InOsLu2 (space group P4/mmm, no. 123) was studied in r2SCAN+rVV10, where its density equals 12.83 g/cm^3, its atomisation energy per atom equals 5.62 eV atom⁻¹ and its electronic DOS g(EF) equals 0.293 per eV per atom.

wurtzite BeS (space group P63mc) was studied in r²SCAN, where its density equals 2.35 g/cm^3 and its atomisation energy per atom equals 4.58 eV atom⁻¹. When BeS (F-43m) is measured, the cohesive energy is 824 kJ/mol (heats of formation). When BeS (ZnS type, F-43m) is measured, the density is 2.36 g/cm³.

Within r²SCAN, Pr3Cu2Al3 (space group Cmcm) is found to have a density of 5.81 g/cm^3, a signed distance to the hull of all other phases (positive above) of 33 meV/atom and an electronic DOS g(EF) of 0.67 per eV per atom.

Within r²SCAN, monoclinic fergusonite-type NbHoO4 is found to have a density of 7.35 g/cm^3 and a signed distance to the hull of all other phases (positive above) of -116 meV/atom.

Within r²SCAN, Dy2SeS (space group R3m) is found to have a density of 8.08 g/cm^3, a signed distance to the hull of all other phases (positive above) of -7 meV/atom and an electronic DOS g(EF) of 0.13 per eV per atom.

Within r²SCAN, KAg2 (space group P63/mmc) is found to have a density of 5.86 g/cm^3, a signed distance to the hull of all other phases (positive above) of 14 meV/atom, an atomisation energy per atom of 2.18 eV atom⁻¹ and an electronic DOS g(EF) of 0.25 per eV per atom.

ScNb3P6O24 (space group R3, no. 146) was studied in r2SCAN+rVV10, where its density equals 3.08 g/cm^3, its signed distance to the hull of all other phases (positive above) equals -11 meV/atom and its atomisation energy per atom equals 6.09 eV atom⁻¹.

Au2Ba5O8 (space group I4/mmm, no. 139) was studied in r2SCAN+rVV10, where its density equals 7.75 g/cm^3, its signed distance to the hull of all other phases (positive above) equals -26 meV/atom and its atomisation energy per atom equals 4.96 eV atom⁻¹.

Within r²SCAN, Ru4Sc11 (space group Fm-3m, no. 225) is found to have a density of 5.03 g/cm^3, a signed distance to the hull of all other phases (positive above) of -6 meV/atom, an atomisation energy per atom of 5.04 eV atom⁻¹ and an electronic DOS g(EF) of 0.45 per eV per atom.

Within rev-vdW-DF2, Hf3LiS6 (space group P-3m1, no. 164) is found to have a density of 6.10 g/cm^3, a signed distance to the hull of all other phases (positive above) of 13 meV/atom and an electronic DOS g(EF) of 0.27 per eV per atom.

Within r2SCAN+rVV10, BaCa2I6 (space group P-31m) is found to have a density of 4.03 g/cm^3, a signed distance to the hull of all other phases (positive above) of 51 meV/atom and an atomisation energy per atom of 3.59 eV atom⁻¹.

Within r2SCAN+U, NaGdTi2O6 (space group Pmn21) is found to have a density of 5.55 g/cm^3 and a signed distance to the hull of all other phases (positive above) of 26 meV/atom.

Within r²SCAN, KRh2P2 (space group I4/mmm) is found to have a density of 5.10 g/cm^3, a signed distance to the hull of all other phases (positive above) of -100 meV/atom, an atomisation energy per atom of 4.55 eV atom⁻¹ and an electronic DOS g(EF) of 0.27 per eV per atom.

Within r²SCAN, Ba3Sr3Sb2N2 (space group P63/mmc) is found to have a density of 5.15 g/cm^3, a signed distance to the hull of all other phases (positive above) of 13 meV/atom and an atomisation energy per atom of 3.71 eV atom⁻¹.

Sc4Si2N (space group I4/mmm, no. 139) was studied in r²SCAN, where its density equals 3.29 g/cm^3, its signed distance to the hull of all other phases (positive above) equals 94 meV/atom, its atomisation energy per atom equals 5.43 eV atom⁻¹ and its electronic DOS g(EF) equals 0.72 per eV per atom.

Within r²SCAN, Ta3ZrN6 (space group P2_1/m, no. 11) is found to have a density of 11.63 g/cm^3, a signed distance to the hull of all other phases (positive above) of 47 meV/atom, an atomisation energy per atom of 7.19 eV atom⁻¹ and an electronic DOS g(EF) of 0.13 per eV per atom.

Within r2SCAN+rVV10, In15AgSe16S8 (space group P1, no. 1) is found to have a density of 4.31 g/cm^3, a signed distance to the hull of all other phases (positive above) of 132 meV/atom and an atomisation energy per atom of 3.31 eV atom⁻¹.

Within r²SCAN, PbLiF3 (space group R3c, no. 161) is found to have a density of 7.34 g/cm^3, a signed distance to the hull of all other phases (positive above) of 10 meV/atom and an atomisation energy per atom of 4.20 eV atom⁻¹.

Within r2SCAN+rVV10, VCl3·6H2O (space group P2_1/c, no. 14) is found to have a density of 1.92 g/cm^3, a signed distance to the hull of all other phases (positive above) of -30 meV/atom and an atomisation energy per atom of 3.68 eV atom⁻¹.

Within r²SCAN, Cd8Ag4Rb (space group I4/mmm, no. 139) is found to have a density of 8.21 g/cm^3, a signed distance to the hull of all other phases (positive above) of 40 meV/atom, an atomisation energy per atom of 1.64 eV atom⁻¹ and an electronic DOS g(EF) of 0.41 per eV per atom.

Within r²SCAN, RbAlF4 (space group Pmmn) is found to have a density of 3.83 g/cm^3, a signed distance to the hull of all other phases (positive above) of -20 meV/atom and an atomisation energy per atom of 4.96 eV atom⁻¹.

Within r²SCAN, Rh3LaB (space group Pm-3m, no. 221) is found to have a density of 9.86 g/cm^3, a signed distance to the hull of all other phases (positive above) of -38 meV/atom, an atomisation energy per atom of 6.02 eV atom⁻¹ and an electronic DOS g(EF) of 0.57 per eV per atom.

InPm2Te (space group Cmcm, no. 63) was studied in r²SCAN, where its density equals 7.16 g/cm^3, its signed distance to the hull of all other phases (positive above) equals -16 meV/atom and its electronic DOS g(EF) equals 0.50 per eV per atom.

Pt3La4Te (space group P6_3/mmc, no. 194) was studied in r²SCAN, where its density equals 9.01 g/cm^3, its signed distance to the hull of all other phases (positive above) equals 18 meV/atom, its atomisation energy per atom equals 5.77 eV atom⁻¹ and its electronic DOS g(EF) equals 0.19 per eV per atom.

Within r2SCAN+rVV10, BiPb7 (space group Fm-3m, no. 225) is found to have a density of 11.24 g/cm^3, a signed distance to the hull of all other phases (positive above) of 10 meV/atom, an atomisation energy per atom of 3.02 eV atom⁻¹ and an electronic DOS g(EF) of 0.41 per eV per atom.

Within r²SCAN, InBa2NaO4 (space group P4/mmm, no. 123) is found to have a density of 5.07 g/cm^3, a signed distance to the hull of all other phases (positive above) of 177 meV/atom and an atomisation energy per atom of 4.51 eV atom⁻¹.

Nb15In16AuO48 (space group P1, no. 1) was studied in r2SCAN+rVV10, where its density equals 5.42 g/cm^3, its signed distance to the hull of all other phases (positive above) equals 142 meV/atom, its atomisation energy per atom equals 5.80 eV atom⁻¹ and its electronic DOS g(EF) equals 0.05 per eV per atom.

Within r²SCAN, Hf44SrB90 (space group Cmmm, no. 65) is found to have a density of 11.02 g/cm^3, a signed distance to the hull of all other phases (positive above) of 23 meV/atom, an atomisation energy per atom of 7.25 eV atom⁻¹ and an electronic DOS g(EF) of 0.07 per eV per atom.

ZrRh (space group Pnma) was studied in r²SCAN, where its density equals 8.91 g/cm^3, its signed distance to the hull of all other phases (positive above) equals -81 meV/atom, its atomisation energy per atom equals 6.44 eV atom⁻¹ and its electronic DOS g(EF) equals 0.41 per eV per atom.

Ti2HfO6 (space group C2/m, no. 12) was studied in r²SCAN, where its density equals 5.95 g/cm^3, its signed distance to the hull of all other phases (positive above) equals 62 meV/atom and its atomisation energy per atom equals 7.06 eV atom⁻¹.

Within r²SCAN, DyCdIn (space group P-62m) is found to have a density of 8.75 g/cm^3, a signed distance to the hull of all other phases (positive above) of -36 meV/atom and an electronic DOS g(EF) of 0.13 per eV per atom.

YAl7C32N16H32Br24 (space group C2, no. 5) was studied in r2SCAN+D4, where its density equals 2.67 g/cm^3 and its signed distance to the hull of all other phases (positive above) equals 210 meV/atom.